Cu3In2AlO6 (C2/m), +1% uniaxial strain along [100] | PBEsol (remark: doubtful) | orientationally averaged effective hole mass (harmonic average): 3.579 m0
Pd3Nb2Se8 (Pbam) | PBEsol (remark: doubtful) | orientationally averaged effective hole mass (harmonic average): 0.829 m0
cubic CsSnBr3 (Pm-3m), -1% uniaxial strain along [110] | PBE | orientationally averaged effective hole mass (harmonic average): 0.071 m0 | strain energy per atom: 0.211 meV atom⁻¹ | longitudinal stress in uniaxial tension (+) or compression (−): -0.165 GPa
Sc2InN3 (P-3m1) | PBEsol | orientationally averaged effective hole mass (harmonic average): 0.394 m0
Y2InN3 (I4/mmm) | PBE | orientationally averaged effective hole mass (harmonic average): 0.369 m0
caesium calcium fluoride (Pm-3m), on the lattice of CsPbF3 | PBEsol (remark: doubtful) | orientationally averaged effective hole mass (harmonic average): 3.674 m0
Cd4CCl4 (I4/mmm) | r²SCAN | orientationally averaged effective hole mass (harmonic average): 1.423 m0
lead zirconium oxide (Amm2), +1% biaxial strain in the (001) plane | PBE | orientationally averaged effective hole mass (harmonic average): 0.635 m0 | strain energy per atom: 2.096 meV atom⁻¹ | half-trace of the in-plane stress tensor (compression negative): 2.430 GPa